First-principles data

vanadium phosphide (VP) (P-6m2, No. 187); r²SCAN+rVV10; formation energy from the elements -0.88 eV per atom; vs measured: VP (P63/mmc): formation enthalpy -255.2 kJ/mol (298 K, relative to red phosphorus)
CsRb3Co2O4 (Amm2, No. 38); GGA-PBEsol; largest atomic spin magnetic moment 2.129 μ_B
trititanium aluminide (Ti3Al) (Pmmn, No. 59); PBEsol+SOC; N(E) within ~0.2 eV of EF 0.988 states/eV per atom
ordered InP0.75Sb0.25 (R3m, No. 160); optPBE-vdW; formation energy from the elements -0.15 eV per atom
Cd6Zn2Se5Te3 (P3m1, No. 156); r²SCAN; formation energy from the elements -0.67 eV per atom
CuIn2PSe2 (I-4m2); HSE; calculated Eg (direct) 0.846 eV; harmonic mean of the directional hole effective masses 0.248 m_e
Mn2Fe3 (Fmmm); GGA-PBEsol; maximum first-shell Mn–neighbour separation r_max 2.425 Å
Sr2MgPbTe4 (P2/m, No. 10); r²SCAN; ρ 5.553 g cm⁻³; mean distance to the closest neighbouring atom 3.178 Å; unit-cell parameter a 7.947 Å; b 4.587 Å; unit-cell parameter c 7.975 Å; β angle of the conventional unit cell 109.4 degrees
Cd4Zn4S5Se3 (R3m, No. 160); GGA-PBEsol; K0 63 GPa
BaAlAuGa2 (Imm2); GGA-PBEsol; N(E) within ~0.2 eV of EF 0.411 states/eV per atom; Voigt–Reuss–Hill shear modulus 34.26 GPa; modulus of elasticity (Hill average) 87.64 GPa; ħω_p (directional average) 5.071 eV; ρ × λ (directional average) 14.11 10⁻¹⁶ Ω m²; ν (Hill average) 0.279
Cu2GaPSe4 (I-42m, No. 121); GGA-PBEsol; volume 22.0 Å^3/atom
lead metaniobate (PbNb2O6) (C2/m, No. 12); GGA-PBEsol; calculated energy gap 2.41 eV
cubic double perovskite strontium aluminum niobate; GGA-PBEsol; longitudinal acoustic velocity (polycrystalline average) 7.724 km/s; transverse wave speed cT in a polycrystalline solid 4.508 km/s; Debye temperature ΘD from the average sound velocity 655.3 K
Mg2SnGeAsP3 (P1, No. 1); HSE; calculated energy gap 2.11 eV
Na2Pb2S3 (C2/m, No. 12); r²SCAN; volume 28.7 Å^3/atom
InAl4P3As2 (I-4m2), on the lattice of InGa4P3As2; HSE (remark: without LO-TO splitting); ω_max(Γ) 456 1/cm
AgCuAl6 (Fm-3m, No. 225); HSE; formation energy from the elements 0.02 eV per atom
VMo (Pm-3m, No. 221); HSE (remark: without LO-TO splitting); ω_max(Γ) 307 1/cm
MoIr2Cu (P4/mmm, No. 123); PBEsol+SOC; calculated energy gap 0.00 eV
hexagonal gallium sesquisulfide, +2% isotropic strain within the (0001) plane; r²SCAN; static k value 9.3; vs measured: unstrained Ga2S3 (γ, F-43m): static permittivity 7.5 (298 K, infrared reflectivity)
Ba3SrTa2O9 (P-3m1, No. 164), under biaxial strain of +2.4% in the (10-10) plane, other dimensions fixed; HSE; calculated energy gap 5.00 eV
HfTi2SiC4 (P3m1, No. 156); GLLB-SC; calculated Eg (direct) 1.805 eV
1T-tantalum(IV) sulfide, uniaxial [11-20] strain of +1.2%; optB88-vdW; N(E) within ~0.2 eV of EF 0.557 states/eV per atom; ⟨vF⟩ 4.842 10⁵ m/s; strain energy per atom 1.466 meV per atom; uniaxial tensile stress (negative in compression) 1.793 GPa
Ba2IrZnO6 (Fm-3m, No. 225), -1% isotropic strain within the (001) plane; r²SCAN (remark: not the ground state); largest atomic spin magnetic moment 1.308 μ_B; strain energy per atom 1.571 meV per atom; mean in-plane stress σ∥ (positive = tensile) -1.958 GPa